Computed values

At the PET-MAD-S 1.6 (machine-learned potential) level, TiGeO4 [Pnc2] shows a mixing enthalpy with respect to Pbcn GeO2 and Pbcn TiO2 of 11.45 meV/atom.
According to DFT-r2SCAN, a substitutional antimony impurity at the germanium site in 312 MAX phase Ti3C2Ge (substitution level 1/8) has a lattice parameter a of 3.097 Å, a c lattice constant of 17.91 Å, a mean distance between the dopant and its 12 nearest neighbours of 2.956 Å and a ΔV_atom/V_atom of 1.014 %.